trigonal LuO₃Y (P3̄m1); SevenNet-0 (machine-learned potential); bulk elastic modulus: 154 GPa
hexagonal AsHgK₂ (P6₃/mmc), (101̄0)-plane biaxial strain: -1%; DFT (PBEsol); DOS near EF (about ±0.2 eV): 0.672 states/eV per atom; strain energy Es: 0.698 meV per atom; mean in-plane normal stress in the tension-positive convention: -0.149 GPa
monoclinic SnTaTe₄ (P2/m); rev-vdW-DF2; lowest zone-centre optic mode frequency (negative when imaginary): 24.21 cm⁻¹
monoclinic AlAs₈Ga₇ (Cm), (100)-plane biaxial strain: -2%; DFT (PBE); CBM effective mass: 0.03 m_0
Ga2Al2AsSb3 (R3m); MACE-MPA-0 (machine-learned potential); lowest zone-centre optic mode frequency (negative when imaginary): 40.73 cm⁻¹
orthorhombic C₄MoTa₂W (Amm2), (010)-plane biaxial strain: -3%; DFT (PBE); theoretical VBM–CBM gap: 0.00 eV
rhombohedral C₂NbTa (R3̄m); DFT (LDA); DOS near EF (about ±0.2 eV): 0.327 states/eV per atom; average band velocity magnitude at EF: 7.741 10⁵ m/s
tetragonal O₆Pb₂SbSc (P4/mmm), ordered P4/mmm structure with 33% unlike-atom pairs; DFT (PBE); volume: 13.8 Å³/atom
K2Mn6O7 (P42/mnm); DFT (r2SCAN); maximum site-projected spin moment: 4.450 μB
SnSi2O6 (C222), -1.2% uniaxial strain along [010]; DFT (PBEsol); lattice parameter a: 5.222 Å; unit-cell parameter b: 9.439 Å; lattice parameter c: 5.912 Å; density: 3.087 g/cm^3; average nearest-neighbor distance ⟨dNN⟩: 1.654 Å; shortest Si–neighbor distance in the first coordination shell: 1.616 Å
hexagonal niobium phosphide (P6̄m2), (101̄0)-plane biaxial strain: -1.5%; DFT (PBEsol); DOS near EF (about ±0.2 eV): 0.298 states/eV per atom; average band velocity magnitude at EF: 3.277 10⁵ m/s; strain energy Es: 8.710 meV per atom; mean in-plane normal stress in the tension-positive convention: -5.617 GPa
trigonal Cd₂MgS₂Se (P3m1); PET-OMAD-S (machine-learned potential); heat of formation: -0.86 eV per atom